When a two-dimensional (2D) nanosheet of 1T-HfS<sub>2</sub> (2 monolayers) is calculated with DFT (LDA), the electron affinity is 5.47 eV.
We ran DFT (LDA) on a two-dimensional (2D) nanosheet of ordered Hf<sub>0.75</sub>Zr<sub>0.25</sub>S<sub>2</sub> (space group No. 164) (1L) and found that its electron affinity is 5.57 eV.
When a thin film exposing the (10-10) face of GaSb (≈8 Å thick, Sb → P substitution at the outermost Sb sites) is calculated with DFT-PBE, the electron affinity is 4.61 eV.
When a sheet of CrBr3 (space group R-3) (2 layers) is calculated with SCAN, the electron affinity is 4.52 eV.